## RbAgAl2Cl8 in No. 147
r2SCAN+rVV10 results
distance to the next valence band: 0.00 eV

## Rb2Sn2O3 in No. 166
r²SCAN results
distance to the next valence band: 2.18 eV

## C12H14N2O2S in P21
r2SCAN+rVV10 results
distance to the next valence band: 0.00 eV

## C10H17O2PS in No. 5
r2SCAN+rVV10 results
distance to the next valence band: 0.00 eV

## yttrium(III) oxide (Y2O3) in No. 11
r²SCAN results
distance to the next valence band: 0.24 eV

## CaZnTi2O6 in C2/c
r²SCAN results
distance to the next valence band: 0.17 eV

## TlTmSe2 in R-3m
r2SCAN+rVV10 results
distance to the next valence band: 0.99 eV

## C6H10N8O5 in No. 2
r2SCAN+rVV10 results
distance to the next valence band: 0.02 eV

## CaBi6V4O20 in No. 2
r²SCAN results
distance to the next valence band: 0.15 eV

## Ba2BiScO6 in Fm-3m
r²SCAN results
distance to the next valence band: 0.00 eV

## Rb2SnSb2Se6 in No. 147
r2SCAN+rVV10 results
distance to the next valence band: 0.15 eV

## KAc(CN2)2 in No. 97
r²SCAN results
distance to the next valence band: 0.10 eV